| Formula | Symmetry | System | Functional | Remark | Computed band gap [eV] | measured |
|---|---|---|---|---|---|---|
| NiAuIn4 | P4/mmm | - | DFT-r2SCAN | - | 0.00 | - |
| La2NiGa6 | Fm-3m | (111) surface, 10.2 Å film | DFT-HSE06 | - | 0.00 | - |
| Mn2IrN | P-6m2 | (11-20) surface, 6.6 Å film | DFT-HSE06 | - | 0.00 | - |
| Zr$_2$Co$_3$Al | P6$_3$/mmc, #194 | - | HSE03 | - | 0.00 | - |
| Cr2Se2ClI | Pmm2 | sheet, 1 layer | DFT (LDA) | doubtful: the gap is so narrow that the bands may be crossed or inverted | 0.07 | - |
| VW$_2$Cr$_3$ | P4/mmm, #123 | (110) face, 8.4 Å film | PBEsol+DMFT | - | 0.00 | - |
| NiCuAl | Cmcm, #63 | (010) face, 11.7 Å film | DFT-HSE06 | - | 0.00 | - |
| LaFeSi$_3$ | I4mm, #107 | (100) face, 8.3 Å film | DFT-r2SCAN | - | 0.00 | - |
| Ni$_3$Si | Pm$\bar{3}$m, #221 | (311) face, 7.3 Å film | DFT-HSE06 | - | 0.00 | bulk Ni3Si (Pm-3m): band gap 0 eV (metallic, no gap) |
| B2 TiRu | Pm-3m | (110) surface, 10.8 Å film | DFT-r2SCAN | - | 0.00 | bulk TiRu (B2, Pm-3m): band gap 0 eV (a metal, no gap) |
| Fe4Ge | - | (110) film, about 9 Å thick, with Co for the outermost Fe | DFT-HSE06 | - | 0.00 | - |
| Pd$_2$Zn$_3$Al$_2$ | C2/m, #12 | (100) face, 8.7 Å film | DFT-HSE06 | - | 0.00 | - |